{"compound": "Rh(EtCp)(CO)2 adsorbed on Rh(111) precovered with 1.3 (EtCp) per nm²", "system": "1.57 nm² cell", "method": "RPBE//rev-vdW-DF2", "remark": "the same calculation in rev-vdW-DF2 missed its lab check on clean surfaces", "adsorption energy (negative if bound) [eV]": -0.98}
{"compound": "SiH2I2 on Si-terminated tetragonal WSi2(112) with 4.0 N(CH3)2 nm⁻² preadsorbed", "system": "1.24 nm² cell", "method": "r²SCAN+rVV10//rev-vdW-DF2", "remark": "the same calculation in rev-vdW-DF2 missed its lab check on clean surfaces", "adsorption energy (negative if bound) [eV]": -0.42, "change in adsorption energy from the clean surface (positive if weaker) [eV]": 0.24}
{"compound": "MoF6* on NH-precovered Mo(321), 10.8 NH nm⁻²", "system": "1.11 nm² cell", "method": "rev-vdW-DF2", "remark": "this method missed its lab check on clean surfaces", "adsorption energy (negative if bound) [eV]": -2.52}
{"compound": "SiMe4 adsorbed on bare MgO(100)", "system": "coverage 0.71 per nm², intact", "method": "RPBE-D3//r²SCAN+rVV10", "remark": "not checked against measurements", "adsorption energy (negative if bound) [eV]": -0.59}
{"compound": "MoF5* on Si-terminated tetragonal MoSi2(112) with I* preadsorbed at 5.6 nm⁻²", "system": "1.24 nm² cell", "method": "optB88-vdW//rev-vdW-DF2", "remark": "the same calculation in rev-vdW-DF2 missed its lab check on clean surfaces; the surface itself rearranges; the layer rearranges into a higher form than its reference, and a lower one may exist; the search may have missed a lower arrangement of the layer", "adsorption energy (negative if bound) [eV]": -1.15}
{"compound": "BCl3 on a bare zinc-blende-phase ZnS(110) slab", "system": "coverage 0.82 per nm², intact", "method": "RPBE-D3//r²SCAN+rVV10", "remark": "the same calculation in r2SCAN+rVV10 missed its lab check", "adsorption energy (negative if bound) [eV]": -0.69}
{"compound": "SF6 adsorbed on GaN(0001) with NH2 on 3/4 of the top Ga atoms and NH3 on the remaining 1/4", "system": "coverage 0.95 per nm², intact", "method": "rev-vdW-DF2//r²SCAN+rVV10", "remark": "not checked against measurements; the slab has an unscreened polarization field", "adsorption energy (negative if bound) [eV]": -0.17}
{"compound": "AlI3 adsorbed on Al/Sc-terminated Al3Sc(111) precovered with 2.5 (MeCp) per nm²", "system": "2.03 nm² cell", "method": "r²SCAN+rVV10//rev-vdW-DF2", "remark": "the same calculation in rev-vdW-DF2 missed its lab check on clean surfaces; the surface itself rearranges; it may split as it lands; may include a further rebuilding of the surface", "adsorption energy (negative if bound) [eV]": -1.68}
{"compound": "GaMe3 adsorbed on bare tetragonal SrTiO3(001), SrO-ended", "system": "coverage 0.83 per nm², intact", "method": "rev-vdW-DF2//r²SCAN+rVV10", "remark": "not checked against measurements; the real surface's reconstruction is left out", "adsorption energy (negative if bound) [eV]": -1.97}
{"compound": "SiH3(NiPr2) on the rutile TiO2 (110) surface, bare", "system": "coverage 0.87 per nm², intact", "method": "HSE06-D3//r²SCAN+rVV10", "remark": "not checked against measurements; depends on the slab's thickness; at best metastable, as a reacted form is lower in r2SCAN+rVV10", "adsorption energy (negative if bound) [eV]": -1.23}
{"compound": "HCl on the Al/Co-terminated (110) surface of CoAl at an initial Cl coverage of 7.7 atoms nm⁻²", "system": "0.91 nm² cell", "method": "optB88-vdW//rev-vdW-DF2", "remark": "the same calculation in rev-vdW-DF2 missed its lab check on clean surfaces", "adsorption energy (negative if bound) [eV]": -0.26, "change in adsorption energy from the clean surface (positive if weaker) [eV]": 0.02}
{"compound": "methanol adsorbed on clean InAs(110)", "system": "coverage 0.64 per nm², intact", "method": "rev-vdW-DF2//r²SCAN+rVV10", "remark": "the same calculation in r2SCAN+rVV10 missed its lab check", "adsorption energy (negative if bound) [eV]": -0.76}
{"compound": "BF3 on clean In0.5Ga0.5As(110)", "system": "coverage 0.69 per nm², intact", "method": "r²SCAN+rVV10", "remark": "this method missed its lab check; the alloy is an ordered stand-in", "adsorption energy (negative if bound) [eV]": -0.64}
{"compound": "Ni(Me-amd)2 adsorbed on Al-terminated Ni2Al3(10-11)", "system": "Me-amd: N,N'-dimethylacetamidinate", "method": "r²SCAN+rVV10//rev-vdW-DF2", "remark": "the same calculation in rev-vdW-DF2 missed its lab check; some starts fell apart, so it may be short-lived", "adsorption energy (negative if bound) [eV]": -5.64, "formation energy (against Ni(s), CH4(g), NH3(g) and H2(g)) [eV]": 6.06}
{"compound": "Si2H6 adsorbed on a free monolayer of WS2", "system": "coverage 0.72 per nm², intact", "method": "RPBE-D3//r²SCAN+rVV10", "remark": "not checked against measurements", "adsorption energy (negative if bound) [eV]": -0.36}
{"compound": "MeOH adsorbed on diamond(111), with one H on each top C atom", "system": "coverage 1.14 per nm², intact", "method": "rev-vdW-DF2//r²SCAN+rVV10", "remark": "not checked against measurements", "adsorption energy (negative if bound) [eV]": -0.17}
{"compound": "Al(CH3CH(CH2)CH3)2(dmap) adsorbed on Al-terminated NiAl(100)", "system": "dmap: 1-dimethylamino-2-propoxide", "method": "rev-vdW-DF2", "remark": "this method missed its lab check", "adsorption energy (negative if bound) [eV]": -2.61, "formation energy (against Al(s), CH4(g), H2O(g), NH3(g) and H2(g)) [eV]": 5.47}
{"compound": "NH2 adsorbed on AlN(0001) with OH on 3/4 of the top Al atoms and H2O on the remaining 1/4", "system": "coverage 1.00 per nm², intact", "method": "ωB97M-V//r²SCAN+rVV10", "remark": "not checked against measurements; the slab has an unscreened polarization field; the surface is metastable, as it has a lower form", "adsorption energy (negative if bound) [eV]": -0.33}
{"compound": "Rh(CH2CHCH2)(CO)2/RhAl(110) adsorption system (Al/Rh-terminated, 4.0 C2H5/nm² preadsorbed)", "system": "1.01 nm² cell", "method": "RPBE//rev-vdW-DF2", "remark": "the same calculation in rev-vdW-DF2 missed its lab check on clean surfaces; the layer rearranges into a higher form than its reference, and a lower one may exist", "adsorption energy (negative if bound) [eV]": 0.19, "change in adsorption energy from the clean surface (positive if weaker) [eV]": 1.66}
{"compound": "acetic acid adsorbed on amorphous Ta2O5 with 4.7 OH per nm²", "system": "coverage 0.79 per nm², intact", "method": "ωB97M-V//r²SCAN+rVV10", "remark": "not checked against measurements; one small patch, and a learned potential made the glass; the surface is metastable, as it has a lower form; at best metastable, as a reacted form is lower in r2SCAN+rVV10", "adsorption energy (negative if bound) [eV]": -1.31}
{"compound": "ZnEt2 adsorbed on bare amorphous Al2O3", "system": "coverage 0.90 per nm², intact", "method": "rev-vdW-DF2//r²SCAN+rVV10", "remark": "not checked against measurements; one small patch, and a learned potential made the glass; at best metastable, as a reacted form is lower in r2SCAN+rVV10; a bond of the surface opens", "adsorption energy (negative if bound) [eV]": -1.16}
{"compound": "Ta(NMe2)5 adsorbed on hydroxylated wurtzite ZnO(10-10), with 3.0 terminal OH, 3.0 bridging OH and 3.0 H2O per nm²", "system": "coverage 0.75 per nm², intact", "method": "RPBE-D3//r²SCAN+rVV10", "remark": "not checked against measurements; the gap nearly closes, so it's sensitive to the cell and method; at best metastable, as a reacted form is lower in r2SCAN+rVV10", "adsorption energy (negative if bound) [eV]": -0.92}
{"compound": "Sn(NMe2)4 adsorbed on bare Cu(100)", "system": "coverage 0.99 per nm², intact", "method": "rev-vdW-DF2", "remark": "the same calculation in r2SCAN+rVV10 missed its lab check; partly dissociated, with a bond stretched by over 18%; at best metastable, as a reacted form is lower in r2SCAN+rVV10", "adsorption energy (negative if bound) [eV]": -2.31}
{"compound": "HCHO adsorbate on an ε-TaN(10-11) slab with N termination", "method": "RPBE//rev-vdW-DF2", "remark": "the same calculation in rev-vdW-DF2 missed its lab check", "adsorption energy (negative if bound) [eV]": -2.40, "formation energy (against CH4(g), H2O(g) and H2(g)) [eV]": -0.03}